Computed values

Formula & Space group & System & Functional & Result & experiment \\
\hline
monoclinic LaSr$_2$SbO$_6$ & P2$_1$/c & - & HSE06 & calculated lowest direct bandgap 5.79 eV; mass density 5.89 g/cm³; decomposition energy (negative if stable) -6 meV atom⁻¹ & LaSr2SbO6 (cubic, Fm-3m): density 5.91 g/cm³ \\
cubic Rb$_2$SeCl$_6$ & Fm$\bar{3}$m & - & r2SCAN & net magnetic moment μ 0.0 μ_B/atom & - \\
α-quartz BeF$_2$ & P3$_1$21 & - & r2SCAN & shear modulus μ 25 GPa; E 56 GPa & - \\
orthorhombic CuCo$_3$Y$_4$ & Pmm2 & - & r2SCAN & mean atomic volume 21 A^3/atom & - \\
delafossite CuFeO2 & R-3m & - & Boltzmann equation in r²SCAN+U & relative contribution of phonon coherences to the lattice thermal conductivity at 300 K (BTE, r2SCAN+U) 0.69 %; mean relative phonon linewidth at 300 K (BTE, r2SCAN+U) 1.99 % & - \\
orthorhombic perovskite TiBaO$_3$ & - & - & r²SCANh & ΔH$_f$ -3.4 eV/atom & TiBaO3 (P4mm): formation enthalpy -1659.8 kJ/mol (298 K) \\
orthorhombic V$_2$P & Pnma & - & phonons alone in r²SCAN, at 300 K & electron mean free path λ (300 K) 2.8 nm; phonon-limited electrical resistivity at 300 K 47.50 micro-ohm cm & - \\
L10 PdMn & P4/mmm & - & r²SCAN, from the Fermi surface & average unscreened plasma frequency 2.79 eV & - \\
Y4Cu2Cd3 & P2/m & - & r2SCAN & ΔH$_f$ -0.3 eV/atom & - \\
hexagonal Co$_3$Si & P6$_3$/mmc & - & r2SCAN & bulk modulus 216 GPa & - \\
Y2Ge & Cmcm & - & PBEsol & mass density 5.45 g/cm³; decomposition energy (negative if stable) 78 meV atom⁻¹; D(E$_F$) 0.49 per eV per atom & - \\
orthorhombic TlHgBa$_3$ & Cmcm & - & r²SCAN+rVV10 & plasma frequency maximized over polarization directions 3.02 eV & - \\
orthorhombic InS & Pnnm & temperature: 300 & PBEsol & largest principal value of the PBEsol BTE lattice thermal conductivity tensor at 300 K 5.88 W/mK; PBEsol-BTE mean phonon thermal conductivity at 300 K neglecting phonon-isotope scattering 4.14 W/mK; τ$_{4ph}$⁻¹/τ$_{tot}$⁻¹ of heat-carrying modes (300 K, BTE, PBEsol) 9.2 %; PBEsol BTE phonon MFP at 50% thermal conductivity accumulation at 300 K 52.6 nm; a-axis lattice thermal conductivity at 300 K (BTE, PBEsol) 2.37 W/mK; BTE-calculated LTC parallel to the b axis at 300 K using the PBEsol functional 4.14 W/mK & - \\
monoclinic GaIn$_2$ & C2/m & - & r²SCAN+rVV10 & mean atomic volume 23 A^3/atom & - \\
monoclinic Al$_9$Mn$_3$Ca & C2/m & - & r2SCAN & mean atomic volume 16 A^3/atom & - \\
orthorhombic CdMgSe$_2$ & Pna2$_1$ & temperature: 300 & Boltzmann equation in r²SCAN & avg. lattice thermal conductivity (LTC) at 300 K with the r2SCAN meta-GGA 4.8 W/mK; lattice thermal conductivity along the least conductive direction at 300 K (BTE, r2SCAN) 4.41 W/mK; ratio of maximum to minimum directional lattice thermal conductivity at 300 K from the Boltzmann transport equation with the r2SCAN functional 1.21; mean fractional phonon linewidth at T = 300 K from r²SCAN Boltzmann transport calculations 1.10 %; coherence fraction κ$_C$/(κ$_P$ + κ$_C$) at 300 K from r2SCAN BTE calculations 2.00 % & - \\